DFT results

Sn3GeSi4C8 (space group R3m); PBEsol; ρ_calc: 5.259 g/cm3; mean NN distance: 1.938 Å; a-axis lattice constant: 6.568 Å; unit-cell parameter c: 16.16 Å; mean interatomic distance between tin and its 4 nearest neighbouring atoms: 2.109 Å; mean interatomic distance between germanium and its 4 nearest neighbouring atoms: 1.999 Å
Cs2Ni2PdSe4 (space group C2/m); PBE; ρ_calc: 5.052 g/cm3; mean NN distance: 2.665 Å; a-axis lattice constant: 6.472 Å; lattice parameter b: 15.18 Å; unit-cell parameter c: 6.187 Å; angle β between the conventional lattice vectors a and c: 119.4 degrees
ordered Sr2TiTa0.5Nb0.5O6 (space group I4/mmm, #139); PBEsol; ρ_calc: 6.075 g/cm3; mean NN distance: 2.123 Å; a-axis lattice constant: 5.609 Å; unit-cell parameter c: 15.85 Å; mean interatomic distance between niobium and its 6 nearest neighbouring atoms: 1.988 Å; mean interatomic distance between tantalum and its 6 nearest neighbouring atoms: 1.981 Å
BiPd6Sb3Se4 (space group Cm, #8); PBE; ρ_calc: 8.349 g/cm3; mean NN distance: 2.576 Å; a-axis lattice constant: 11.89 Å; lattice parameter b: 8.427 Å; unit-cell parameter c: 8.384 Å; angle β between the conventional lattice vectors a and c: 133.6 degrees
SnMg2O2Se2 (space group Cm, #8); PBEsol; ρ_calc: 3.977 g/cm3; mean NN distance: 2.116 Å; a-axis lattice constant: 11.07 Å; lattice parameter b: 9.212 Å; unit-cell parameter c: 5.853 Å; angle β between the conventional lattice vectors a and c: 91.05 degrees
ordered Sn0.25Si0.75C (space group P-43m, #215); PBE; ρ_calc: 4.423 g/cm3; mean NN distance: 1.950 Å; a-axis lattice constant: 4.551 Å; mean interatomic distance between silicon and its 4 nearest neighbouring atoms: 1.926 Å; mean interatomic distance between tin and its 4 nearest neighbouring atoms: 2.118 Å
Al3Ga3As5P (space group Cm, #8); PBEsol; ρ_calc: 4.305 g/cm3; mean NN distance: 2.425 Å; a-axis lattice constant: 17.34 Å; lattice parameter b: 3.988 Å; unit-cell parameter c: 7.977 Å; angle β between the conventional lattice vectors a and c: 103.3 degrees
ordered Zr0.5Ti0.5O2 (space group I-4m2, #119); PBEsol; ρ_calc: 4.400 g/cm3; mean NN distance: 1.980 Å; mean interatomic distance between zirconium and its 6 nearest neighbouring atoms: 2.074 Å [observed: Zr0.5Ti0.5O2 (orthorhombic, Pbcn): density 5.15 g/cm³ (theoretical density from unit cell)]
ordered Al0.25In0.5Ga0.25N (space group Cm, #8); PBE; ρ_calc: 5.889 g/cm3; mean NN distance: 1.993 Å; a-axis lattice constant: 12.37 Å; lattice parameter b: 3.360 Å; unit-cell parameter c: 5.868 Å; angle β between the conventional lattice vectors a and c: 117.9 degrees
In2Ga4P2SbAs3 (space group P1); r²SCAN; ρ_calc: 5.158 g/cm3; mean NN distance: 2.440 Å; a-axis lattice constant: 7.102 Å; lattice parameter b: 7.115 Å; unit-cell parameter c: 7.140 Å; mean interatomic distance between arsenic and its 4 nearest neighbouring atoms: 2.519 Å
Sb4SeS3I4 (space group Pm, #6); PBE+D3(BJ); ρ_calc: 5.527 g/cm3; mean NN distance: 2.736 Å; a-axis lattice constant: 8.478 Å; lattice parameter b: 4.070 Å; unit-cell parameter c: 10.19 Å; angle β between the conventional lattice vectors a and c: 90.59 degrees
Al3B3N3Sb2P (space group P-62m); PBE+D3(BJ); ρ_calc: 3.908 g/cm3; mean NN distance: 1.891 Å; a-axis lattice constant: 5.806 Å; unit-cell parameter c: 6.259 Å; mean interatomic distance between phosphorus and its 3 nearest neighbouring atoms: 1.757 Å; mean interatomic distance between antimony and its 3 nearest neighbouring atoms: 2.030 Å